First-principles data

Q: What does r2SCAN+rVV10 give for a freestanding (110)-oriented tetragonal Hf₀.₅Zr₀.₅O₂ (P42/nmc) thin film with a thickness of 8 cation layers (indexed using lattice parameters 3.6, 3.6 and 5.2 Å, Hf planes alternating with Zr planes, 2 exchange(s) of type O → 2 F per 26 Å² on each of the two surfaces) (remark: not checked against measurements; it may have no barrier to the lower form; only metastable)?
A: The mean metal–ligand bond distance ⟨d⟩ in metal layer 7 numbered from the termination with the higher vacuum level is 2.136 Å and the mean metal–ligand bond distance ⟨d⟩ in metal layer 8 numbered from the termination with the higher vacuum level is 2.094 Å.

Task: estimate the r2SCAN+rVV10 result for a freestanding (011)-oriented HfO₂ thin film 7 cation layers thick, cut from the ferroelectric orthorhombic Pca2_1 phase (polar axis: c, adsorbates: none) (remark: not checked against measurements; it may have no barrier to the lower form; only metastable).
Answer: average bond length in cation layer 7 from the positive polar surface 2.078 Å

Q: What does r2SCAN+rVV10 give for a freestanding (011)-oriented ZrO₂ thin film 12 cation layers thick, cut from the ferroelectric orthorhombic Pca2_1 phase (polarization along the c axis, (1×2) surface cell, 1 O²⁻ added to the positive side and 1 removed from the negative side per 76 Å²) (remark: not checked against measurements)?
A: The average bond length in cation layer 7 from the positive polar surface is 2.149 Å, the average bond length in cation layer 8 from the positive polar surface is 2.148 Å, the average bond length in cation layer 9 from the positive polar surface is 2.147 Å, the average bond length in cation layer 10 from the positive polar surface is 2.144 Å, the average bond length in cation layer 11 from the positive polar surface is 2.141 Å and the average bond length in cation layer 12 from the positive polar surface is 2.073 Å.